{"formula": "Y2Be2SiO7", "sg": "P-421m", "case": "(301) surface", "xc": "DFT-LDA", "surface energy [J/m²]": 1.69}
{"formula": "cubic TaTc(111) surface", "sg": "Pm3̄m, #221", "xc": "r2SCAN meta-GGA", "surface energy [J/m²]": 3.57}
{"formula": "orthorhombic Tm₂Te₅(010) surface", "sg": "Cmcm, #63", "xc": "r2SCAN+rVV10", "surface energy [J/m²]": 0.19}
{"formula": "tetragonal CuAuInAlTe₄(101) surface", "sg": "I4̄, #82", "xc": "r2SCAN+rVV10", "surface energy [J/m²]": 0.40}
{"formula": "Fe3Al2Ge", "sg": "P63/mmc", "case": "(11-22) surface", "xc": "r2SCAN meta-GGA", "surface energy [J/m²]": 1.67}
{"formula": "Be8Cd8Ge16BiP31", "sg": "P1", "case": "(11-2) surface", "xc": "r2SCAN meta-GGA", "remark": "may be polar", "surface energy [J/m²]": 0.87}
{"formula": "cubic Ca₄MgCu(100) surface", "sg": "F4̄3m, #216", "xc": "r2SCAN meta-GGA", "surface energy [J/m²]": 0.63}
{"formula": "rhombohedral PtICl(112̄0) surface", "sg": "R3̄m, #166", "xc": "r2SCAN+rVV10", "surface energy [J/m²]": 0.15}
{"formula": "lithium niobate-type MgTiO₃(011̄5) surface", "xc": "r2SCAN meta-GGA", "surface energy [J/m²]": 1.66}
{"formula": "rhombohedral Na₆PdSn₂(112̄6) surface", "sg": "R3̄m, #166", "xc": "DFT-LDA", "surface energy [J/m²]": 0.42}
{"formula": "monoclinic ZnRuO₄(110) surface", "sg": "P2/c, #13", "xc": "r2SCAN meta-GGA", "surface energy [J/m²]": 0.66}
{"formula": "rhombohedral Mg₂Ni₃Si(123̄2) surface", "sg": "R3̄m, #166", "case": "without spin polarization", "xc": "r2SCAN+rVV10", "surface energy [J/m²]": 2.20}
{"formula": "orthorhombic Ti₃S(131) surface", "sg": "Cmcm, #63", "xc": "r2SCAN meta-GGA", "surface energy [J/m²]": 1.87}
{"formula": "tetragonal CsRb₇Na₁₆Sb₈Se₃₂(101) surface", "sg": "I4̄2m, #121", "xc": "r2SCAN meta-GGA", "remark": "may be polar", "surface energy [J/m²]": 0.36}
{"formula": "rhombohedral CdGaSbTe(112̄0) surface", "sg": "R3m, #160", "xc": "r2SCAN+rVV10", "surface energy [J/m²]": 0.48}
{"formula": "sulvanite-type Cu₃VTe₄(311) surface", "sg": "P4̄3m, #215", "xc": "r2SCAN+rVV10", "remark": "may be polar", "surface energy [J/m²]": 0.69}
{"formula": "hexagonal Y₇Ag₃(112̄0) surface", "sg": "P6₃mc, #186", "xc": "r2SCAN meta-GGA", "surface energy [J/m²]": 1.03}
{"formula": "SrYCl5", "sg": "C2/c", "case": "(11-1) surface", "xc": "r2SCAN meta-GGA", "surface energy [J/m²]": 0.23}
{"formula": "tetragonal Li₂CaSiO₄(100) surface", "sg": "I4̄2m, #121", "xc": "r2SCAN meta-GGA", "surface energy [J/m²]": 1.18}
{"formula": "Lu2Ni2Al", "sg": "Immm", "case": "(013) surface, no spin", "xc": "DFT-LDA", "surface energy [J/m²]": 1.71}
{"formula": "orthorhombic Cs₂CaTe₂(130) surface", "sg": "Ibam, #72", "xc": "r2SCAN meta-GGA", "surface energy [J/m²]": 0.18}
{"formula": "BiF3", "sg": "P-3c1", "case": "(10-11) surface", "xc": "r2SCAN meta-GGA", "surface energy [J/m²]": 0.49}
{"formula": "cubic Zr₃Ru₄In(110) surface", "sg": "Im3̄m, #229", "xc": "r2SCAN meta-GGA", "surface energy [J/m²]": 2.22}
{"formula": "D03 Fe₃Co(100) surface", "xc": "r2SCAN meta-GGA", "surface energy [J/m²]": 2.74}
{"formula": "NbCu4Sn", "sg": "F-43m", "case": "(111) surface", "xc": "r2SCAN meta-GGA", "surface energy [J/m²]": 1.01}
{"formula": "monoclinic Pd₆B(001) surface", "sg": "C2/c, #15", "xc": "r2SCAN meta-GGA", "surface energy [J/m²]": 1.42}
{"formula": "Ta3Nb2B6", "sg": "Cmmm", "case": "(010) surface", "xc": "r2SCAN meta-GGA", "surface energy [J/m²]": 3.66}
{"formula": "cubic Ti₃NbN₄(100) surface", "sg": "Pm3̄m, #221", "xc": "r2SCAN meta-GGA", "surface energy [J/m²]": 1.49}
{"formula": "triclinic VMo₁₂Si₂₃(123̄) surface", "sg": "P1, #1", "xc": "r2SCAN meta-GGA", "surface energy [J/m²]": 1.99}
{"formula": "cubic Ga₈BiSb₇(311) surface", "sg": "F4̄3m, #216", "xc": "r2SCAN+rVV10", "surface energy [J/m²]": 0.72}
{"formula": "orthorhombic MgCuZn(010) surface", "sg": "Imma, #74", "xc": "r2SCAN meta-GGA", "surface energy [J/m²]": 1.43}
{"formula": "orthorhombic Tl₃VSe₂S₂(113) surface", "sg": "Fmm2, #42", "xc": "r2SCAN+rVV10", "surface energy [J/m²]": 0.33}